Simulation summary

formula & space group & theory & result & measured \\
\hline
TiTa$_{4}$N$_{5}$ & No. 194 & DFT-r2SCAN & crystallographic density D$_{x}$ 13.31 g/cm3; decomposition energy (negative if stable) 44 meV atom⁻¹; cohesive energy (E$_{coh}$) 7.48 eV per atom; total DOS at the Fermi energy 0.17 per eV per atom & - \\
Li$_{2}$ZnTiO$_{4}$ & No. 7 & DFT-r2SCAN & crystallographic density D$_{x}$ 3.57 g/cm3; cohesive energy (E$_{coh}$) 5.12 eV per atom & - \\
CuMnF4 & P21/c & r2SCAN+U & crystallographic density D$_{x}$ 4.38 g/cm3; decomposition energy (negative if stable) -7 meV atom⁻¹ & - \\
Ni$_{5}$P & No. 63 & DFT-PBE & crystallographic density D$_{x}$ 8.18 g/cm3; decomposition energy (negative if stable) 24 meV atom⁻¹; cohesive energy (E$_{coh}$) 4.82 eV per atom; total DOS at the Fermi energy 0.86 per eV per atom & - \\
MnSO$_{4}$ (manganese sulfate) & No. 63 & r2SCAN+U & crystallographic density D$_{x}$ 3.61 g/cm3 & density = 3.46 g/cm³ (α, X-ray density, from lattice constants) \\
Na$_{2}$Fe$_{3}$O$_{6}$ & No. 2 & DFT-r2SCAN & crystallographic density D$_{x}$ 4.06 g/cm3; decomposition energy (negative if stable) 49 meV atom⁻¹; cohesive energy (E$_{coh}$) 4.67 eV per atom & - \\
YMn2O4 & P2/m, no. 10 & r2SCAN+U & crystallographic density D$_{x}$ 4.87 g/cm3; decomposition energy (negative if stable) 24 meV atom⁻¹ & - \\
CdFeF$_{5}$ & No. 71 & DFT-r2SCAN & crystallographic density D$_{x}$ 4.32 g/cm3; decomposition energy (negative if stable) 42 meV atom⁻¹; cohesive energy (E$_{coh}$) 3.97 eV per atom & - \\
Mg5Ni2O8 & Immm & r2SCAN+U & crystallographic density D$_{x}$ 4.23 g/cm3 & - \\
CuFeS$_{2}$ (copper iron sulfide) & No. 111 & DFT-r2SCAN & crystallographic density D$_{x}$ 4.00 g/cm3; cohesive energy (E$_{coh}$) 4.12 eV per atom & CuFeS2 (tetragonal, I-42d): density = 4.2 g/cm³ (298 K) \\
FeBeSi & No. 129 & DFT-r2SCAN & crystallographic density D$_{x}$ 5.20 g/cm3; cohesive energy (E$_{coh}$) 4.49 eV per atom & FeBeSi (Γ): density = 5.13 g/cm³ \\
Li$_{8}$Fe$_{3}$Pd$_{9}$ & No. 166 & DFT-r2SCAN & crystallographic density D$_{x}$ 7.20 g/cm3; decomposition energy (negative if stable) 36 meV atom⁻¹; cohesive energy (E$_{coh}$) 3.49 eV per atom; total DOS at the Fermi energy 0.39 per eV per atom & - \\
CsAlTiO$_{4}$ & No. 216 & DFT-r2SCAN & crystallographic density D$_{x}$ 3.27 g/cm3; decomposition energy (negative if stable) 6 meV atom⁻¹; cohesive energy (E$_{coh}$) 5.97 eV per atom & - \\
Cu$_{2}$MnTe$_{2}$ & No. 166 & r2SCAN+rVV10 & crystallographic density D$_{x}$ 6.25 g/cm3; cohesive energy (E$_{coh}$) 3.57 eV per atom & - \\
RaTe (radium telluride) & No. 225 & DFT-r2SCAN & crystallographic density D$_{x}$ 6.12 g/cm3; decomposition energy (negative if stable) -298 meV atom⁻¹; cohesive energy (E$_{coh}$) 3.87 eV per atom & - \\
Ta$_{3}$AlC$_{2}$ MAX phase & - & DFT-r2SCAN & crystallographic density D$_{x}$ 12.45 g/cm3; decomposition energy (negative if stable) -15 meV atom⁻¹; cohesive energy (E$_{coh}$) 7.77 eV per atom; total DOS at the Fermi energy 0.07 per eV per atom & density = 12.2 g/cm³ (theoretical density from lattice parameters) \\
Be$_{4}$SeF$_{6}$ & No. 216 & DFT-r2SCAN & crystallographic density D$_{x}$ 2.16 g/cm3; decomposition energy (negative if stable) 99 meV atom⁻¹; cohesive energy (E$_{coh}$) 5.03 eV per atom & - \\
NaCa2TiO4 & Cmmm & DFT-r2SCAN & crystallographic density D$_{x}$ 3.59 g/cm3; decomposition energy (negative if stable) 45 meV atom⁻¹; cohesive energy (E$_{coh}$) 5.58 eV per atom & - \\
SrLaCu$_{2}$O$_{4}$ & No. 121 & DFT-PBE & crystallographic density D$_{x}$ 6.34 g/cm3; decomposition energy (negative if stable) 76 meV atom⁻¹; cohesive energy (E$_{coh}$) 5.11 eV per atom; total DOS at the Fermi energy 0.17 per eV per atom & - \\
PbAu2SeS & P41 & r2SCAN+rVV10 & crystallographic density D$_{x}$ 9.53 g/cm3; cohesive energy (E$_{coh}$) 3.56 eV per atom & - \\
K$_{3}$NiO$_{3}$ & No. 12 & DFT-r2SCAN & crystallographic density D$_{x}$ 3.07 g/cm3; decomposition energy (negative if stable) -32 meV atom⁻¹; cohesive energy (E$_{coh}$) 3.60 eV per atom & - \\
GdBiTe$_{3}$ & No. 160 & DFT-r2SCAN & crystallographic density D$_{x}$ 6.88 g/cm3; decomposition energy (negative if stable) 31 meV atom⁻¹; cohesive energy (E$_{coh}$) 3.56 eV per atom & - \\
Na3SbO4 & P2/c & DFT-PBE & crystallographic density D$_{x}$ 4.14 g/cm3; decomposition energy (negative if stable) -90 meV atom⁻¹; cohesive energy (E$_{coh}$) 3.93 eV per atom & - \\
Li$_{2}$TiAg$_{2}$ & No. 129 & DFT-r2SCAN & crystallographic density D$_{x}$ 5.57 g/cm3; decomposition energy (negative if stable) 24 meV atom⁻¹; cohesive energy (E$_{coh}$) 2.82 eV per atom; total DOS at the Fermi energy 0.43 per eV per atom & - \\